First-principles data

compound	symmetry	system	method	result	lab value
MoNW	Imma, No. 74	-	DFT-PBEsol	lattice constant a 4.173 Å; lattice constant b 4.218 Å; lattice constant c 8.149 Å; density 13.60 g/cm³; mean distance to the nearest neighbour 2.102 Å; shortest distance between two atoms 2.096 Å	-
TaMo2	Fmmm	-	AM05	density of states within about 0.2 eV of the Fermi level 0.527 states/eV per atom; mean Fermi velocity 7.347 10⁵ m/s	-
ThScAs2	P4/mmm	-	PET-MAD-S 1.6 (machine-learned potential)	volume 24.6 Å³/atom	-
Co2Rh (10-10) surface	P-3m1, No. 164	film 6.8 angstroms in thickness	DFT-PBEsol	net moment 1.42 μB/atom	-
AlB3N4	P-43m, No. 215	-	DFT-r2SCAN	highest zone-centre vibration of the computed cell 1042 cm⁻¹; energy of mixing from BN and AlN in the F-43m structure 306.9 meV/atom	-
CdAs2 (cadmium diarsenide)	I4122, No. 98	indium-on-cadmium substitution, on 1 of 8 sublattice sites	DFT-r2SCAN	lattice constant a 8.049 Å; lattice constant c 4.772 Å; mean distance from the doped site to its 4 nearest neighbours 2.780 Å; change in volume per atom 1.231 %	-
rhombohedral elemental bismuth (0001) surface	R-3m, No. 166	film 15.5 angstroms in thickness	r²SCAN+rVV10	surface energy 0.31 J/m2	Bi (phase not stated): mean surface energy 0.501 J/m² (509 to 518 K)
Pd	Fm-3m	Ni substituting for Pd, 1 in 27	PET-OMat-S (machine-learned potential)	substitution energy 0.11 eV	-
rutile GeO2	P42/mnm	(100) surface, 8.9 Å film	DFT-PBEsol	surface energy 1.05 J/m2	-
B11 CuTi (101) surface	-	film 16.6 angstroms in thickness	DFT-PBE	mean distance to the nearest neighbour 2.589 Å; distance between the film's outermost nuclei 15.62 Å; shortest distance between two atoms 2.490 Å	-
AlCu3In2O6 (100) surface	C2/m, No. 12	film 7.0 angstroms in thickness	SCAN	ionization energy 5.74 eV	-
CeOS	P3m1, No. 156	neutral missing sulfur atom (site 3 of 3), relative to the pure elements, supercell of 36 atoms	SevenNet-l3i5+D3(BJ) (machine-learned potential)	defect formation energy 2.35 eV	-